Computed values

transition-state theory on PBEsol with r2SCAN+rVV10's prefactor predicts that a single Mo adatom on Ru(0001) with W in a quarter of its top layer (remark: not checked against measurements; the added element's arrangement is assumed) has a rate per path of hopping in the easiest direction (25 °C) of 0.00062 s⁻¹, a rate per path of hopping in the easiest direction (100 °C) of 0.90 s⁻¹, a rate per path of hopping in the easiest direction (250 °C) of 3600 s⁻¹ and a rate per path of hopping in the easiest direction (400 °C) of 360000 s⁻¹.
transition-state theory on RPBE with r2SCAN+rVV10's prefactor gives Cu/Mo(110) (single adatom, 3% biaxial tensile strain) (remark: not checked against measurements) a rate per path of hopping in the easiest direction (25 °C) of 2.1e+08 s⁻¹, a rate per path of hopping in the easiest direction (100 °C) of 1.2e+09 s⁻¹, a rate per path of hopping in the easiest direction (250 °C) of 8.2e+09 s⁻¹ and a rate per path of hopping in the easiest direction (400 °C) of 2.4e+10 s⁻¹.
transition-state theory on RPBE with r2SCAN+rVV10's prefactor gives Mo_1 on Cu(100) (remark: the same calculation in r2SCAN+rVV10 missed its lab check on barriers) a rate per path of hopping in the easiest direction (25 °C) of 74000 s⁻¹, a rate per path of hopping in the easiest direction (100 °C) of 2.4e+06 s⁻¹, a rate per path of hopping in the easiest direction (250 °C) of 1.3e+08 s⁻¹ and a rate per path of hopping in the easiest direction (400 °C) of 1.2e+09 s⁻¹.
transition-state theory on RPBE predicts that Ti_1 on Co(0001) (remark: the same calculation in r2SCAN+rVV10 missed its lab check on barriers) has a rate per path of hopping in the easiest direction (25 °C) of 2.4e+09 s⁻¹, a rate per path of hopping in the easiest direction (100 °C) of 1e+10 s⁻¹, a rate per path of hopping in the easiest direction (250 °C) of 5.1e+10 s⁻¹ and a rate per path of hopping in the easiest direction (400 °C) of 1.2e+11 s⁻¹.
transition-state theory on PBEsol gives Rh adatom on Cu(2 ML)/Rh(111), pseudomorphic (remark: not checked against measurements; the added element's arrangement is assumed; the prefactor is assumed, and may be tenfold off) a rate per path of hopping in the easiest direction (25 °C) of 8.3e+10 s⁻¹ and a rate per path of hopping in the easiest direction (100 °C) of 2.5e+11 s⁻¹.
transition-state theory on r2SCAN+rVV10 predicts that a single Ru adatom on the W_0.75Cu_0.25 top layer of W(110) (remark: not checked against measurements; the added element's arrangement is assumed) has a rate per path of hopping in the easiest direction (25 °C) of 3.4e-09 s⁻¹, a rate per path of hopping in the easiest direction (100 °C) of 5.3e-05 s⁻¹, a rate per path of hopping in the easiest direction (250 °C) of 3.2 s⁻¹ and a rate per path of hopping in the easiest direction (400 °C) of 1400 s⁻¹.
transition-state theory on RPBE with r2SCAN+rVV10's prefactor gives a single Ir adatom on Ir(111) with Ge in a quarter of its top layer (remark: not checked against measurements; the adatom is metastable, as it's lower once it enters or rearranges the surface; the adatom is partly embedded, or the surface buckles under it; the added element's arrangement is assumed) a rate per path of hopping in the easiest direction (25 °C) of 46000 s⁻¹, a rate per path of hopping in the easiest direction (100 °C) of 1.8e+06 s⁻¹, a rate per path of hopping in the easiest direction (250 °C) of 1.2e+08 s⁻¹ and a rate per path of hopping in the easiest direction (400 °C) of 1.2e+09 s⁻¹.
transition-state theory on PBEsol with r2SCAN+rVV10's prefactor predicts that an isolated Co adatom on a pseudomorphic Mo monolayer on Ta(110) (remark: not checked against measurements; the added element's arrangement is assumed) has a rate per path of hopping in the easiest direction (25 °C) of 6700 s⁻¹, a rate per path of hopping in the easiest direction (100 °C) of 330000 s⁻¹, a rate per path of hopping in the easiest direction (250 °C) of 2.7e+07 s⁻¹ and a rate per path of hopping in the easiest direction (400 °C) of 3.1e+08 s⁻¹.
transition-state theory on RPBE with rev-vdW-DF2's prefactor gives Zn adatom on bare TiN(111), Ti-terminated (remark: the same calculation in r2SCAN+rVV10 missed its lab check on barriers; the slab's magnetism may be an artefact) a rate per path of hopping in the easiest direction (25 °C) of 2.8e+10 s⁻¹ and a rate per path of hopping in the easiest direction (100 °C) of 6.7e+10 s⁻¹.
transition-state theory on r2SCAN+rVV10 with PBEsol's prefactor gives Au_1 on Ti(0001) (remark: this method missed its lab check on barriers; only a scale, as the barrier is under 3 kT) a rate per path of hopping in the easiest direction (250 °C) of 1.8e+11 s⁻¹ and a rate per path of hopping in the easiest direction (400 °C) of 2.9e+11 s⁻¹.
transition-state theory on rev-vdW-DF2 with r2SCAN+rVV10's prefactor gives a single N atom adsorbed on clean GaN(10-10) (remark: the same calculation in r2SCAN+rVV10 missed its lab check on barriers; the adatom is metastable, as it's lower once it enters or rearranges the surface) a rate per path of hopping in the easiest direction (25 °C) of 2.5e-23 s⁻¹, a rate per path of hopping in the easiest direction (100 °C) of 4.3e-16 s⁻¹, a rate per path of hopping in the easiest direction (250 °C) of 7.7e-08 s⁻¹ and a rate per path of hopping in the easiest direction (400 °C) of 0.0030 s⁻¹.